Simulation summary

TbIrGa in Pnma by DFT-r2SCAN (remark: 4f moments left out) -> magnetization M 0.00 Bohr magnetons per atom
Ca$_{3}$Pd$_{15}$Bi$_{2}$ in P$\bar{6}$m2 by DFT-r2SCAN -> volume 17.1 Å³ per atom
BaLuCuSe$_{3}$ in Pnma by DFT-r2SCAN -> formation energy per atom -1.77 eV atom⁻¹
Rb$_{3}$Lu$_{2}$Sc$_{7}$Te$_{12}$ in C2/m by r²SCAN+rVV10 -> incompressibility 44 GPa
TiNi$_{12}$Si$_{3}$ in Im$\bar{3}$m by DFT-r2SCAN -> root-mean-square Fermi speed ⟨v_F²⟩^(1/2) 2.27 10⁵ m/s, intraband plasma frequency for a-axis polarisation 2.41 eV, b-axis plasma energy ħω_p 2.41 eV, ω$_{p}$,c 2.41 eV
KMg4P3 in R-3m by DFT-r2SCAN -> modulus of elasticity in shear 31 GPa, Young's modulus of elasticity 75 GPa
lanthanum magnesium titanate in P2$_{1}$/c by DFT-HSE06 -> calculated minimum vertical gap between the valence and conduction bands 4.94 eV, calculated E$_{g}$^SOC 4.92 eV
KCu7S4 in P1 by DFT-r2SCAN -> modulus of elasticity in shear 21 GPa, Young's modulus of elasticity 56 GPa
ThOs2P2 in Pnma by r²SCAN+rVV10 -> incompressibility 227 GPa
NaCaAlTeO$_{6}$ in P312 by r²SCAN+rVV10 -> calculated energy band gap 4.13 eV
OsIr$_{3}$ in P6$_{3}$/mmc by DFT-r2SCAN -> formation energy per atom 0.07 eV atom⁻¹
SrTi$_{3}$SiN$_{2}$ (001) surface in P4/nmm by DFT-r2SCAN -> work function φ 2.48 eV